{"formula": "OH-terminated m-HfO2(-111) (terminal OH: 2.3 nm⁻², bridging OH: 2.3 nm⁻²)", "case": "N atom (bonded to 2 H and C, and to Hf of the surface; donating an H bond to O) of intact adsorbed BuNH2, coverage 0.76 per nm²", "xc": "r2SCAN+rVV10", "min. N-H bond distance [angstrom]": 1.02, "longest N-H bond distance [angstrom]": 1.03, "bond length d(N-C) [angstrom]": 1.48, "adsorbate–surface N–Hf bond length [angstrom]": 2.36, "d(H···O) of the donated H-bond [angstrom]": 1.94, "perpendicular height above the outermost heavy atom of the adsorbate-free substrate [angstrom]": 0.5}